According to r²SCAN+rVV10, cubic PdCa3N (Pm-3m, No. 221) has a net magnetic moment μ of 0.00 Bohr magnetons per atom.
According to DFT-r2SCAN, γ2-Al8Mn5 has a net magnetic moment μ of 0.28 Bohr magnetons per atom.
At the DFT-r2SCAN level, hexagonal TiZr2N (P63/mmc, No. 194) (remark: the magnetic order is undecided) shows a net magnetic moment μ of 0.00 Bohr magnetons per atom.
At the DFT-r2SCAN level, CaNbB4 (Pbam) shows a net magnetic moment μ of 0.00 Bohr magnetons per atom.
At the DFT-r2SCAN level, rhombohedral NiBa16Ge16Si15 (R3, No. 146) shows a net magnetic moment μ of 0.00 Bohr magnetons per atom.
According to r²SCAN+rVV10, orthorhombic CuAsTe (Pnma, No. 62) has a net magnetic moment μ of 0.00 Bohr magnetons per atom.
According to DFT-r2SCAN, cubic PdGd (Pm-3m, No. 221) has a net magnetic moment μ of 0.00 Bohr magnetons per atom.
At the DFT-r2SCAN level, monoclinic Ta4Ti3Ba2O18 (P21/c, No. 14) shows a net magnetic moment μ of 0.00 Bohr magnetons per atom.
According to DFT-r2SCAN, cubic HfSb (P213, No. 198) has a net magnetic moment μ of 0.00 Bohr magnetons per atom.
According to DFT-r2SCAN, rhombohedral Ca4N2HBr (R-3m, No. 166) has a net magnetic moment μ of 0.00 Bohr magnetons per atom.
At the DFT-r2SCAN level, rhombohedral GaCu2Ba (R-3m, No. 166) shows a net magnetic moment μ of 0.00 Bohr magnetons per atom.
At the DFT-r2SCAN level, Co9Ge4B2 (I-42m) shows a net magnetic moment μ of 0.46 Bohr magnetons per atom.
According to DFT-r2SCAN, tetragonal Pt5SiSb (P4/mmm, No. 123) has a net magnetic moment μ of 0.00 Bohr magnetons per atom.
At the r²SCAN+rVV10 level, tetragonal ordered Mg0.5Hg0.25Cd0.25S (P-4m2, No. 115) shows a net magnetic moment μ of 0.00 Bohr magnetons per atom.
According to DFT-r2SCAN, monoclinic Zr5S2 (C2/c, No. 15) has a net magnetic moment μ of 0.00 Bohr magnetons per atom.
At the DFT-r2SCAN level, orthorhombic Pt3La2Si (Pmc21, No. 26) shows a net magnetic moment μ of 0.00 Bohr magnetons per atom.
At the DFT-r2SCAN level, cubic Zn3Hf3C (Fd-3m, No. 227) shows a net magnetic moment μ of 0.00 Bohr magnetons per atom.
According to DFT-r2SCAN, tetragonal Fe3B2 (P4/mbm, No. 127) has a net magnetic moment μ of 1.44 Bohr magnetons per atom.
At the r²SCAN+rVV10 level, hexagonal SnAgLa3Se7 (P63, No. 173) shows a net magnetic moment μ of 0.00 Bohr magnetons per atom.
At the DFT-r2SCAN level, tetragonal Nb5Sb4 (I4/m, No. 87) shows a net magnetic moment μ of 0.00 Bohr magnetons per atom.
According to DFT-r2SCAN, hexagonal YRbTe2 (P63/mmc, No. 194) has a net magnetic moment μ of 0.00 Bohr magnetons per atom.
According to r²SCAN+rVV10, triclinic Mo3TiSb4O4F36 (P1, No. 1) (remark: the magnetic order is undecided) has a net magnetic moment μ of 0.04 Bohr magnetons per atom.
At the r²SCAN+rVV10 level, NiIn8As7S32 (C2) (remark: the magnetic order is undecided) shows a net magnetic moment μ of 0.02 Bohr magnetons per atom.
According to DFT-r2SCAN, hexagonal Bi2NiHf6 (P-62m, No. 189) has a net magnetic moment μ of 0.00 Bohr magnetons per atom.